Calculated properties

We ran PBEsol ΔSCF on HSE06 geometries on a Si atom (bonded to 2 O at 1.64 Å, 1 C at 2.01 Å and 1 Si at 2.48 Å; 1.6 Å from the defect's centre; 1.3 Å into the amorphous SiO2 from the interface) at an O vacancy (charge 0; 1.7 Å into the amorphous SiO2 from the interface) in a stack of SiO2 layer on the 4H-SiC(11-20) surface (remark: atoms' shifts narrowly missed their lab check; one small model of the interface; the frozen core made Si's shifts 12% too large in test molecules) and found that its Si 2p binding energy shift with respect to the same atom without the defect is -0.74 eV, its initial-state contribution to the Si 2p core-level shift relative to the same atom without the defect is -0.16 eV and its final-state contribution to the Si 2p core-level shift relative to the same atom without the defect is -0.58 eV.

When a Si atom (bonded to 1 H at 1.60 Å and 3 Si at 2.35 to 2.36 Å; bonded to the added H; 8.5 Å into the Si from the other interface) at interstitial H (charge +1; 8.2 Å into the Si from the interface) in a stack of SiO2/Si(001) at 1.5% biaxial tensile strain is calculated with HSE06 ΔSCF (remark: atoms' shifts narrowly missed their lab check; one small model of the interface; the frozen core made Si's shifts 12% too large in test molecules), the Si 2p binding energy shift with respect to the same atom without the defect is 1.09 eV.

We ran r2SCAN ΔSCF on HSE06 geometries on a Si atom (bonded to 3 O at 1.63 to 1.65 Å and 1 Si at 2.38 Å; 2.2 Å from the defect's centre; 0.1 Å into the amorphous SiO2 from the interface) at a Si vacancy (charge 0; 2.0 Å into the Si0.75Ge0.25 from the interface) in a stack of SiO2/Si0.75Ge0.25(001) strained to Si (remark: atoms' shifts narrowly missed their lab check; one small model of the interface; the alloy is an ordered stand-in; atoms move off their sites; the frozen core made Si's shifts 12% too large in test molecules) and found that its Si 2p binding energy shift with respect to the same atom without the defect is 0.89 eV.